With r²SCAN, we obtain for an In atom (with a share of the trapped electrons; neighbours O at 2.10, 2.17, 2.24 and 2.29 Å; nearest metal In at 2.92 Å; 1.67 Å from the defect) at an O vacancy holding one H (charge -1; as H on metal; the missing O was bonded to 3 In and 1 Ga; nearest metals In at 1.6 Å, In at 1.7 Å, In at 2.5 Å, In at 3.3 Å and In at 3.4 Å) in amorphous In-Ga-Zn oxide (In:Ga:Zn = 4:1:1) (remark: such values missed their lab check, which had only other elements; a learned potential made the glass; it may ionize in a larger cell; metals trap two of the electrons, and in HSE06 such forms are almost never as stable as charge +1; the sign means little, as η is near 1) a ¹¹⁵In NMR quadrupolar coupling parameter C_Q of 249 MHz and an EFG tensor asymmetry of 0.95.
With r²SCAN, we obtain for an In atom (bonded to 5 O at 2.07 to 2.35 Å) in a-InGaZnO4 at a low density of 5.24 g/cm³ (quenched structure 3, no defects) (remark: such values missed their lab check, which had only other elements; a learned potential made the glass) a ¹¹⁵In NMR quadrupolar coupling parameter C_Q of -214 MHz and an EFG tensor asymmetry of 0.29.
With LAK on r²SCAN geometries, we obtain for an In atom (bonded to 5 O; to 6 O without the defect; 2.51 Å from the defect) at an O vacancy holding one H (charge +1; as H on metal; the missing O was bonded to 1 In and 2 Zn; nearest metals Zn at 2.0 Å, Zn at 2.2 Å, In at 2.5 Å, Zn at 3.0 Å and In at 3.1 Å) in amorphous 2:1:3 indium-gallium-zinc oxide (remark: such values missed their lab check, which had only other elements; a learned potential made the glass) a ¹¹⁵In NMR quadrupolar coupling parameter C_Q of -362 MHz.
With r²SCAN, we obtain for an In atom (neighbours O at 2.09, 2.12, 2.15, 2.20 and 2.32 Å; nearest metal Zn at 2.86 Å; 3.5 Å from the defect) at interstitial H (charge +1; as a hydroxyl; nearest metals Zn at 2.3 Å, Zn at 2.5 Å, Zn at 2.5 Å, In at 2.6 Å and In at 2.7 Å) in amorphous 3:1:2 indium-gallium-zinc oxide (remark: such values missed their lab check, which had only other elements; a learned potential made the glass) a ¹¹⁵In NMR quadrupolar coupling parameter C_Q of -168 MHz and an EFG tensor asymmetry of 0.20.
With r²SCAN, we obtain for an In atom (bonded to 6 O at 2.09 to 2.28 Å) in amorphous 1:2:1 indium-gallium-zinc oxide (quenched structure 3, no defects) (remark: such values missed their lab check, which had only other elements; a learned potential made the glass) a ¹¹⁵In NMR quadrupolar coupling parameter C_Q of 131 MHz and an EFG tensor asymmetry of 0.61.
With r²SCAN, we obtain for an In atom (bonded to 5 O; 3.87 Å from the defect) at interstitial H (charge -1; as H on metal; nearest metals Zn at 1.5 Å, Ga at 2.1 Å, In at 2.6 Å, In at 3.2 Å and Ga at 3.5 Å) in amorphous 2:1:1 indium-gallium-zinc oxide (remark: such values missed their lab check, which had only other elements; a learned potential made the glass; usually not the lowest form at this charge) a ¹¹⁵In NMR quadrupolar coupling parameter C_Q of -174 MHz and an EFG tensor asymmetry of 0.40.
Calculations on an In atom (bonded to 6 O; 3.50 Å from the defect) at an O vacancy (charge 0; the missing O was bonded to 3 In and 1 Ga; nearest metals Ga at 1.6 Å, In at 1.8 Å, In at 2.4 Å, In at 2.7 Å and In at 3.4 Å) in amorphous 3:1:1 indium-gallium-zinc oxide with LAK on r²SCAN geometries (remark: such values missed their lab check, which had only other elements; a learned potential made the glass) yield a ¹¹⁵In NMR quadrupolar coupling parameter C_Q of -248 MHz.
Calculations on an In atom (bonded to 6 O at 2.11 to 2.23 Å) in amorphous 3:2:1 indium-gallium-zinc oxide (quenched structure 2, no defects) with r²SCAN with semicore states (remark: such values missed their lab check, which had only other elements; a learned potential made the glass) yield a ¹¹⁵In NMR quadrupolar coupling parameter C_Q of -130 MHz.